According to DFT (PBE), rhombohedral Gd3MoO6 [No. 148] has a net moment of 1.80 μB/atom.

According to DFT (r2SCAN), Ag2P3 [C2/m] has a net moment of 0.00 μB/atom.

At the hybrid DFT (HSE06) level, tetragonal KMnTe2 [No. 119] shows a net moment of 0.00 μB/atom.

According to DFT (r2SCAN), rhombohedral Ca2SbF4 [No. 166] has a net moment of 0.00 μB/atom.

According to r²SCAN+U, tetragonal MgMnF4 [No. 109] has a net moment of 0.00 μB/atom.

According to DFT (r2SCAN), CsCdAs [P63/mmc] has a net moment of 0.00 μB/atom.

At the DFT (PBE) level, monoclinic Ba2AlS3Cl [No. 11] shows a net moment of 0.00 μB/atom.

At the DFT (r2SCAN) level, LiCuTa2O6 [R3] shows a net moment of 0.00 μB/atom.